Simulation summary

amorphous InGaZnO<sub>4</sub> quenched at 3 K/ps, In atom (bonded to 6 O; 2.64 Å from the defect) at interstitial H (charge -1; as a hydroxyl; nearest metals Ga at 2.4 Å, Ga at 2.4 Å, In at 2.6 Å, In at 2.7 Å and In at 2.9 Å) by LAK on r2SCAN geometries (remark: such values missed their lab check, which had only other elements; a learned potential made the glass; metals trap two of the electrons, and in HSE06 such forms are almost never as stable as charge +1; the sign means little, as η is near 1) → indium-115 quadrupolar coupling C_Q -269 MHz